Computed values

PET-MAD-S 1.6 (machine-learned potential) predicts that Be2LiKP2 (space group P-3m1, no. 164) has a lowest optical phonon at the zone centre (negative if imaginary) of 112.7 cm⁻¹, a mean lattice thermal conductivity at 300 K of 9.015 W/(m K), a lattice thermal conductivity across the c axis at 300 K of 12.17 W/(m K), a lattice thermal conductivity along the c axis at 300 K of 2.713 W/(m K) and a mean lattice thermal conductivity at 300 K with a single isotope of each element of 9.163 W/(m K).